crystal, symmetry, system, method, result, measured
Au2GaSe3, Cc, -, MACE-MPA-0 (machine-learned potential), Hill shear modulus 6.51 GPa; Young's modulus (Voigt–Reuss–Hill average) 18.43 GPa; Voigt-Reuss-Hill Poisson ratio ν_VRH 0.415; longitudinal sound speed in the polycrystalline material 2.459 km s⁻¹; transverse elastic wave velocity in the polycrystal 0.935 km s⁻¹; elastic Debye temperature θD 106.6 K, -
RhSbS, #31, constrained to the RhAsS lattice, PET-MAD-S 1.6 (machine-learned potential), Hill shear modulus 73.75 GPa; Young's modulus (Voigt–Reuss–Hill average) 199.6 GPa; Voigt-Reuss-Hill Poisson ratio ν_VRH 0.353; longitudinal sound speed in the polycrystalline material 6.209 km s⁻¹; transverse elastic wave velocity in the polycrystal 2.956 km s⁻¹; elastic Debye temperature θD 386.2 K, -
La4LuZr3Bi2Sb2, C2, -, PET-OMat-S (machine-learned potential), Hill shear modulus 28.51 GPa; Young's modulus (Voigt–Reuss–Hill average) 74.44 GPa; Voigt-Reuss-Hill Poisson ratio ν_VRH 0.305; longitudinal sound speed in the polycrystalline material 3.600 km s⁻¹; transverse elastic wave velocity in the polycrystal 1.906 km s⁻¹; elastic Debye temperature θD 205.6 K, -
Hf₂PtNiGe₂, #160, constrained to the Ti₂PtNiGe₂ lattice, MACE-MPA-0 (machine-learned potential), Hill shear modulus 73.77 GPa; Young's modulus (Voigt–Reuss–Hill average) 201.5 GPa; elastic stiffness constant C11 342.3 GPa; elastic stiffness constant C12 200.8 GPa; elastic stiffness constant C13 196.0 GPa; elastic stiffness constant C33 377.8 GPa, -
NaCaP, #216, -, PBEsol+D3, Hill shear modulus 23.14 GPa; Young's modulus (Voigt–Reuss–Hill average) 58.02 GPa; elastic stiffness constant C11 77.49 GPa; elastic stiffness constant C12 20.11 GPa; elastic stiffness constant C44 20.04 GPa, -
UPdSn, #191, -, GGA-PBEsol, Hill shear modulus 50.97 GPa; Young's modulus (Voigt–Reuss–Hill average) 134.0 GPa; energy relative to the P63/mmc phase 164.6 meV atom⁻¹; Voigt-Reuss-Hill Poisson ratio ν_VRH 0.314; longitudinal sound speed in the polycrystalline material 3.827 km s⁻¹; transverse elastic wave velocity in the polycrystal 1.992 km s⁻¹, -
Cr₅Fe, #65, -, MEAM (force field), Hill shear modulus 107.6 GPa; Young's modulus (Voigt–Reuss–Hill average) 272.0 GPa; Voigt-Reuss-Hill Poisson ratio ν_VRH 0.264; longitudinal sound speed in the polycrystalline material 6.763 km s⁻¹; transverse elastic wave velocity in the polycrystal 3.830 km s⁻¹; elastic Debye temperature θD 555.2 K, -
SrO, #194, -, r²SCAN, Hill shear modulus 25.85 GPa; Young's modulus (Voigt–Reuss–Hill average) 69.59 GPa; E − E_rocksalt 86.77 meV atom⁻¹; transverse elastic wave velocity in the polycrystal 2.478 km s⁻¹; elastic Debye temperature θD 303.2 K, "SrO (Fm-3m): shear modulus = 58.7 GPa, Young's modulus = 142.3 GPa (300 K, Hill average of single-crystal elastic constants); SrO (rock salt, Fm-3m): transverse speed of sound = 3.43 km/s (polycrystal), Debye temperature = 446 K (calorimetric, from very high temperature heat capacity)"